Calculated properties

| Crystal | Symmetry | Case | Method | Work function [eV] |
|---|---|---|---|---|
| Y3ZnGa2 | P-3m1 | (10-10) surface, 4.3 Å film | DFT (r2SCAN) | 3.23 |
| IrRh2In3 | - | (010) slab, ~13 Å thick ({110} of the parent cubic lattice), outermost In replaced by Tl | DFT (r2SCAN) | 4.50 |
| hexagonal Zr4SnC2Sb(11-20) slab | P-6m2 | 6.7 Å thick film | MS0 | 3.35 |
| tetragonal SrAu2P(100) slab | I-4m2 | 4.3 Å thick film | hybrid DFT (HSE06) | 3.40 |
| nickel monogermanide | - | (10-10) slab, thickness: approx. 10 Å | DFT (PBEsol) | 4.71 |
| monoclinic TaW4S8Se2 | Cm | two-dimensional structure, 1L | rVV10 | 5.68 |
| Ag8Al | I4/mmm | (100) surface, 8.5 Å film | AM05 | 4.02 |
| Ir2Rh | Immm | (001) surface, 12.1 Å film | DFT (r2SCAN) | 4.82 |
| hexagonal RhAl6Ge2(10-10) slab | P-62m | 11.6 Å thick film | DFT (PBEsol) | 4.04 |
| ScHfP2 | I41/amd | (110) surface, 3.7 Å film | HISS | 3.56 |
| monoclinic Pd4Au2Cu5(100) slab | C2/m | 12.8 Å thick film | hybrid DFT (HSE06) | 4.68 |
| cubic NiSbTe(001) slab | P2_13 | 9.4 Å thick film | DFT (LDA) | 4.70 |